amorphous InGaZnO4 (cooled at 3 K/ps), Zn atom (neighbours O at 1.91, 2.09 and 2.09 Å; H at 1.60 Å; nearest metal Ga at 2.82 Å; 1.6 Å from the defect) at an O vacancy holding one H (charge -1; as H on metal; the missing O was bonded to 2 In and 1 Zn; nearest metals In at 1.8 Å, In at 1.8 Å, Zn at 2.0 Å, Ga at 3.0 Å and Ga at 3.4 Å) by r2SCAN (remark: such values missed their lab check; a learned potential made the glass; metals trap two of the electrons, and in HSE06 such forms are almost never as stable as charge +1) => electric quadrupole interaction constant C_Q(⁶⁷Zn) 26.7 MHz, asymmetry parameter η of the electric field gradient tensor 0.59